Simulation summary

Compound & Space group & Case & Functional & Substitution energy E_sub [eV] \\
\hline
Pt2AuCu5 & I4/mmm, No. 139 & point defect Co_{Cu} (next to 8 Cu and 4 Pt), 1 out of 20 & r2SCAN+rVV10 & 0.47 \\